compound  space group  case  theory  remark  result
Li4OBr2  I4/mmm  +2% (110) biaxial strain  AM05  doubtful  m_h* (harmonic average over directions) 2.328 m_0
SrZn4Sb4  I4/m  -  hybrid DFT (HSE06)  -  calculated band-gap energy 0.00 eV
Eu3ScPt4  P4/mmm  -  LDA (VWN)  -  net magnetization 2.55 μ_B/atom
Hf2Mn  I4/mmm  on the lattice of Ta2Mn  DFT (r2SCAN)  -  ⟨d_NN⟩ 2.621 Å; average distance from the Hf site to its 14 nearest neighbors 2.924 Å